DFT results

ZrSeS on Mo0.75W0.25S2 was studied in r2SCAN+rVV10 with HSE06 band edges (remark: this method failed a lab check: barrier for holes), where its valence band offset Ev(Mo0.75W0.25S2) − Ev(ZrSeS) equals 0.061 eV. MoO2 (101) [P4_2/mnm] on InN (10-10) [P6_3mc] was studied in r2SCAN+rVV10, where its shortest nearest-neighbour distance across the interface equals 1.81 Å and its interface dipole Δ equals -0.92 eV. an Er5Ga3/InAlP2 (001) Schottky contact was studied in r2SCAN with HSE06 band edges (remark: this method failed its lab check; 4f levels left out), where its electron barrier height equals 0.67 eV and its hole barrier height equals 1.56 eV. Within HSE06 + SOC, Hg0.5625Zn0.4375S/MgS on ZnSe(110) is found to have a conduction band offset Ec(MgS) − Ec(Hg0.5625Zn0.4375S) of 1.776 eV, a valence band offset Ev(Hg0.5625Zn0.4375S) − Ev(MgS) of 1.350 eV, a calculated band gap Eg of Hg0.5625Zn0.4375S of 1.413 eV and a calculated band gap Eg of MgS of 4.539 eV. a RuZn3/β-Ga2O3 (100) Schottky contact was studied in DFT (r2SCAN), where its interface energy E_int equals 1.21 J/m^2. Within r2SCAN+rVV10, a Cu3Au (111) coating on sinoite-structured Si2N2O (110) is found to have a vertical distance across the interface of 1.77 Å. Pd3B on c-BN(001) was studied in DFT (r2SCAN), where its interface energy E_int equals 3.97 J/m^2. Within r2SCAN with HSE06 band edges, crystalline Zr3Nb/a-HfSiO4 (remark: a learned potential made the glass; doubtful) is found to have a hole barrier height of 4.887 eV.